{"formula": "CsCl-type IrAl(110) with one adsorbed Cl atom per cell", "case": "101 Å² surface cell", "xc": "PBEsol + Boltzmann transport", "remark": "the same calculation in r2SCAN missed its lab check on pure metals; a wider cell would probably scatter more", "diffuseness 1 - p of electron scattering (share of drift momentum lost, 0 if specular)": 0.315, "added resistivity times thickness per surface of a thick film (averaged over current directions) [μΩ cm nm]": 12.85, "added resistivity times thickness per surface of a thick film (current along [001]) [μΩ cm nm]": 5.36, "added resistivity times thickness per surface of a thick film (current along [1-10]) [μΩ cm nm]": 20.13, "diffuse-scattering cross-section per defect [Å²]": 8.4, "rise in resistivity times thickness over the clean surface's, scaled to one defect per nm² [μΩ cm nm]": 3.42}
{"formula": "Si-terminated fluorite NiSi2(111) with one adsorbed C atom per cell", "case": "cut with its top layer 0.78 Å above the next (Ni) layer, 151 Å² surface cell", "xc": "PBEsol + Boltzmann transport", "remark": "the same calculation in r2SCAN missed its lab check on pure metals", "diffuseness 1 - p of electron scattering (share of drift momentum lost, 0 if specular)": 0.590, "added resistivity times thickness per surface of a thick film [μΩ cm nm]": 16.71, "diffuse-scattering cross-section per defect [Å²]": 13.9, "rise in resistivity times thickness over the clean surface's, scaled to one defect per nm² [μΩ cm nm]": 3.93}
{"formula": "CsCl-type OsAl(110) roughened by a half-monolayer strip of its own atoms between two straight steps", "case": "steps about 12.7 Å apart, 76 Å² surface cell", "xc": "PBEsol with spin–orbit coupling + Boltzmann transport", "remark": "the same calculation in r2SCAN missed its lab check on pure metals; the bare face reconstructs in a wider cell", "diffuseness 1 - p of electron scattering (share of drift momentum lost, 0 if specular)": 0.602, "added resistivity times thickness per surface of a thick film (averaged over current directions) [μΩ cm nm]": 7.00, "added resistivity times thickness per surface of a thick film (current along [001], parallel to the steps) [μΩ cm nm]": 2.61, "added resistivity times thickness per surface of a thick film (current along [1-10], across the steps) [μΩ cm nm]": 11.31}
{"formula": "Si-terminated C54 TiSi2(010) under a thin melt-quenched Al2O3 layer", "case": "layer of 49 atoms per nm², mean of 2 samples, cut with its top layer 0.72 Å above the next (Ti) layer, 163 Å² surface cell, with a the shortest axis and c the longest", "xc": "r2SCAN + Boltzmann transport", "remark": "this method missed its lab check on pure metals; a learned potential made the layer; the bare face reconstructs in this cell", "diffuseness 1 - p of electron scattering (share of drift momentum lost, 0 if specular)": 0.823, "added resistivity times thickness per surface of a thick film (averaged over current directions) [μΩ cm nm]": 15.94, "added resistivity times thickness per surface of a thick film (current along [100]) [μΩ cm nm]": 15.63, "added resistivity times thickness per surface of a thick film (current along [001]) [μΩ cm nm]": 16.24}